Computed values

With HSE06 ΔSCF on r2SCAN+rVV10 geometries, we obtain for a surface Zn atom (bonded to 4 O; 1.3 Å below the adsorbate-free surface's top heavy atom; one of 3 alike) beside intact adsorbed SiH2I2 on hydroxylated (0001) surface of wurtzite ZnO with 5.6 bridging OH groups per nm² (θ = 0.92 nm⁻²) (remark: its lab check passed, but had no case like this; the slab has an unscreened polarization field; the slab's own field lowers the top's lines by roughly 0.2 eV against the substrate's; at best metastable, as a reacted form is lower; a bond of the surface opens) a XPS chemical shift of Zn 2p3/2 from the substrate component of 0.65 eV.